DFT results

We ran r²SCAN+rVV10 on a Cl atom (in Cl2OS; bonded to S; Cl-S 2.43 Å) of reacted SOCl2 (turned into CH3Cl2OS (with CH3 from the slab, on Si)) on α-cristobalite SiO2(101) slab terminated by 2.4 Me3SiO and 2.4 OH groups per nm² of surface (θ = 0.61 nm⁻²) (remark: one of several forms of this termination; other products may be lower) and found that its height h above the top non-H atom of the adsorbate-free slab is 1.0 Å. When the reaction O-H* + ZnEt2 → O-ZnEt* + C2H6 (first ligand exchange) on hydroxylated rutile-SnO2(110) carrying 4.7 terminal OH nm⁻² and 4.7 bridging OH nm⁻² (surface cell area 1.29 nm²) is calculated with transition-state theory on RPBE//r²SCAN+rVV10 (remark: r2SCAN+rVV10 missed its lab check on barriers; charge probably enters the slab's conduction band, so it's sensitive to the k-mesh and method; sensitive to the slab's thickness; the path was followed in a higher electronic state; the surface has already gained unpaired spins), the base-10 logarithm of the rate constant (s⁻¹) at 100 °C, with the adsorbed state as the initial state is 0.0, the base-10 logarithm of the rate constant (s⁻¹) at 200 °C, with the adsorbed state as the initial state is 2.7 and the base-10 logarithm of the rate constant (s⁻¹) at 300 °C, with the adsorbed state as the initial state is 4.4.